Calculated properties

Task: estimate the r²SCANh result for MgNi2O4 [Imma, no. 74].
Answer: magnetic moment 0.00 μB per atom

Task: estimate the PBEsol result for Hf3GeSi5 [Cmcm, no. 63].
Answer: density 8.57 g/cm3, formation energy with respect to competing phases 3 meV/atom and DOS at the Fermi level 0.23 per eV per atom

Q: What does the study of a defect (r²SCAN, against HSE06's band edges, with one trapped carrier's self-interaction removed) give for N on the O site in Lu3As5O12 [P1, no. 1]?
A: The formation energy of the defect with the Fermi level at mid-gap, under growth conditions that favour it is 1.50 eV.

Q: What does r²SCAN+rVV10 give for GaS2 [P-1, no. 2]?
A: The lowest hole effective mass in any crystal direction is 1.74 m0, the mh* along the heaviest direction is 5.32 m0, the absolute VBM offset between spin channels is 0.00 eV and the energy separation to the next band at the valence band maximum is 1.94 eV.

Task: estimate the r2SCAN result for Sc3Ni [Cmcm, no. 63] (remark: the magnetic order is undecided).
Answer: maximum local magnetic moment 0.19 μ_B, μ0M 0.14 T, absolute DOS spin polarization at EF 29 % and energetic preference for ferromagnetism over the lowest-lying alternative ordering 2 meV per magnetic atom

Q: What does r²SCAN+rVV10 give for inverse perovskite Ba3PbO [Pm-3m, no. 221]?
A: The density is 6.50 g/cm3, the formation energy with respect to competing phases is -67 meV/atom, the cohesive energy of the solid is 4.17 eV/atom and the DOS at the Fermi level is 0.02 per eV per atom.

Q: What does the study of doping limits (r²SCAN+rVV10, against HSE06's band edges) give for Zn2TaN3 [Cmc21, no. 36]?
A: The p-type Fermi-level pinning energy above the valence-band maximum is 1.22 eV, the depth of the n-type pinning level below the bottom of the conduction band is 0.29 eV and the larger of the n-type and p-type doping limits is 1.22 eV.

Q: What does r²SCAN+rVV10 give for the (100) surface of LiAl5S8 [F-43m, no. 216] (remark: may be polar)?
A: The surface formation energy is 0.65 J/m2.

Q: What does a learned potential, on slabs that it relaxed and DFT didn't give for CaPt6Hg3B2 [P6/mmm, no. 191] (face: (0 0 1))?
A: The average surface energy of the equilibrium crystal shape from slabs relaxed with a machine-learned potential rather than DFT is 1.52 J/m2, the Wulff area fraction of the main facet family from slabs relaxed with a machine-learning potential but not with DFT is 31 %, the flatness of the Wulff construction from slabs optimized with a machine-learned interatomic potential and not with DFT is 1.07, the Wulff shape elongation (MLIP-relaxed slabs, no DFT relaxation) is 1, the ECS sphericity from MLFF-relaxed slabs without DFT relaxation is 0.97 and the area fraction of {001} facets in the Wulff shape (MLIP-relaxed slabs, no DFT relaxation) is 18 %.

Q: What does r2SCAN give for Lu15IrO24 [R-3, no. 148]?
A: The calculated electronic band gap is 2.40 eV.

Task: estimate the r2SCAN result for Ba2C7O [C2/m, no. 12].
Answer: density 3.90 g/cm3, formation energy with respect to competing phases 14 meV/atom, cohesive energy of the solid 6.66 eV/atom and DOS at the Fermi level 0.22 per eV per atom

Q: What does the study of a defect (r²SCAN, against HSE06's band edges) give for a Cl interstitial in MgAl2SiN4 [Pc, no. 7]?
A: The formation energy of the defect with the Fermi level at mid-gap, under growth conditions that favour it is 7.98 eV and the formation energy of interstitial Cl at mid-gap, referenced to elemental Cl is 5.64 eV.

Q: What does r2SCAN give for Zr3Sn2B4 [P-3m1, no. 164]?
A: The density is 7.03 g/cm3, the formation energy with respect to competing phases is 99 meV/atom, the cohesive energy of the solid is 6.13 eV/atom and the DOS at the Fermi level is 0.19 per eV per atom.

Q: What does r2SCAN give for Sc2Ti2O7 [Fd-3m, no. 227]?
A: The atomic volume is 10.7 Å3/atom.

Q: What does r2SCAN give for Tm2TeO6 [P321, no. 150] (remark: 4f moments left out)?
A: The magnetic moment is 0.00 μB per atom.

Q: What does r2SCAN give for CaMg2Zr3N6 [R3m, no. 160]?
A: The magnetic moment is 0.00 μB per atom.